Computed values

According to r²SCAN, the Ag_Ni defect in HfNi2Si2 [I4/mmm, no. 139] (substitution level 1/10) has an electronic density of states near the Fermi level (within about 0.4 eV) of 0.482 states/eV per atom. According to PBEsol+DMFT, Cr2FeAl [F-43m, no. 216] has a largest local d moment surviving at long times in the paramagnet of 0.652 μB, a maximum short-time (τ = 0) d-shell moment of 2.088 μB and an effective mass enhancement of 1.584.